[r2SCAN] Σ5 (210)[001] symmetric tilt grain boundary in L12 Al3Sc, boundary-normal tension at 0 K under lateral constraint, 56-site bicrystal (narrowest 4.1 Å across), GB-to-GB distance 13 Å, 450 eV cutoff energy, strain relative to the clean cell's length: length of the most elongated Al–Al bond at the maximum stress = 3.31 Å, maximum cavity radius at peak stress, measured to the closest nucleus = 2.6 Å, maximum relative lateral slip of neighbor atoms at the stress maximum = 0.3 Å